Crystal, Symmetry, System, Functional, Remark, Result
AlIn2Sb3, "P3m1, No. 156", "+2% uniaxial strain along [11-20], other dimensions held", PET-MAD-S 1.6 (machine-learned potential), -, energy difference ΔE with respect to the unstrained lattice 3.262 meV atom⁻¹; tension-positive uniaxial stress 1.570 GPa
Sn2GePb, "P3m1, No. 156", -2% uniaxial strain along [0001], SCAN, doubtful, energy difference ΔE with respect to the unstrained lattice 3.330 meV atom⁻¹
SiGe5N8, "Cc, No. 9", "-2.4% biaxial strain in the (001) plane, other dimensions held", DFT-r2SCAN, -, "energy difference ΔE with respect to the unstrained lattice 20.55 meV atom⁻¹; average in-plane normal stress (+ tensile, − compressive) -11.93 GPa"
BiS2, "C2/m, No. 12", -1.6% uniaxial strain along [100], MACE-MPA-0+D3(BJ) (machine-learned potential), -, energy difference ΔE with respect to the unstrained lattice 1.247 meV atom⁻¹; tension-positive uniaxial stress -1.072 GPa